DFT results

compound & system & functional & remark & log₁₀ of the equilibrium fractional surface coverage of the undissociated molecule at 250 °C, reactions excluded \\
\hline
amorphous SiO2 with 4.1 OH per nm² & HfCl4 adsorbed on a full inhibitor layer of 1,2,4-triazole (bound by triazole + OH* → C2H2N3* + H2O; 3.4 per nm²), 1.45 nm² cell, gas at 10 Pa & transition-state theory on ωB97M-V//r2SCAN+rVV10 & not checked against measurements; one patch of a glass that a learned potential made; the slab has a lower form; with estimated vibrations & 0.0 \\
amorphous Si$_3$N$_4$ with 4.3 NH$_2$ and 4.3 NH per 100 Å² of surface & H2 adsorbed on a full inhibitor layer of acetylacetone (enol) (bound by Hacac + NH2* → C5H7O2* + NH3; 3.4 per nm²), 10 Pa gas pressure, 1.16 nm² cell & transition-state theory on HSE06-D3(BJ)//r2SCAN+rVV10 & r2SCAN+rVV10 missed its lab check on layers' densities and losses; one patch of a glass that a learned potential made; the slab has a lower form & -7.6 \\